Simulation summary

ωB97M-V//r2SCAN+rVV10 predicts that MoO2Cl2 adsorbed on a full inhibitor layer of trimethoxy(propyl)silane (bound by Si(nPr)(OMe)3 + H* → SiC5H13O2* + CH4O; 2.8 per nm²), less one molecule per cell, on amorphous SiO$_2$ with 4.1 OH/nm² (A = 1.45 nm² per cell) (remark: not checked against measurements; one patch of a glass that a learned potential made; the slab has a lower form) has a molecular adsorption energy (negative if bound) of -0.86 eV.